Task: estimate the hybrid DFT (HSE06) result for Zr2PdAl2 [P4/mbm].
Answer: density of states N(E) averaged over approximately EF ± 0.2 eV 0.271 states/eV per atom

Q: What does HSE06+D3(BJ) give for BiTeSe4 [P-1]?
A: The density of states N(E) averaged over approximately EF ± 0.2 eV is 0.467 states/eV per atom.

Q: What does DFT (r2SCAN) give for a slab model of the (001) surface of Ta4Au (roughly 11 Å in thickness, a {110} face of the cubic parent, outermost tantalum substituted with molybdenum)?
A: The density of states N(E) averaged over approximately EF ± 0.2 eV is 0.803 states/eV per atom.

Q: What does MGGAC give for the (100) YPd2Au8 surface [C2/m] (21.6 Å thick)?
A: The density of states N(E) averaged over approximately EF ± 0.2 eV is 0.364 states/eV per atom.

Task: estimate the DFT (r2SCAN) result for the (100) CaPt2AlSi surface [P4/nmm] (16.5 Å thick).
Answer: density of states N(E) averaged over approximately EF ± 0.2 eV 0.483 states/eV per atom

Task: estimate the hybrid DFT (HSE06) result for the (110) Zr2MnCu surface [P4/mmm] (6.8 Å thick).
Answer: density of states N(E) averaged over approximately EF ± 0.2 eV 0.650 states/eV per atom

Q: What does r2SCAN+rVV10 give for the (100) BaCuAlSi2 surface [I-4m2] (6.5 Å thick) (remark: doubtful: the average over energy may be far from the value at the Fermi level itself, and can even change the other way)?
A: The density of states N(E) averaged over approximately EF ± 0.2 eV is 0.398 states/eV per atom.

Task: estimate the r2SCAN+rVV10 result for Zr2Ge [P4/nmm].
Answer: density of states N(E) averaged over approximately EF ± 0.2 eV 0.632 states/eV per atom

Task: estimate the HISS result for VMo2 [I4/mmm].
Answer: density of states N(E) averaged over approximately EF ± 0.2 eV 0.369 states/eV per atom and mean Fermi velocity ⟨vF⟩ 8.335 10⁵ m/s

Task: estimate the DFT-PBEsol result for the (110) Pt8Pd surface [I4/mmm] (11.7 Å thick).
Answer: density of states N(E) averaged over approximately EF ± 0.2 eV 1.841 states/eV per atom

Q: What does BEEF-vdW give for the (001) PdAu3Sn6 surface [P21/c] (4.8 Å thick)?
A: The density of states N(E) averaged over approximately EF ± 0.2 eV is 0.414 states/eV per atom.

Q: What does mBEEF give for the (010) Hf6In5Sb surface [Cmmm] (19.8 Å thick)?
A: The density of states N(E) averaged over approximately EF ± 0.2 eV is 0.620 states/eV per atom.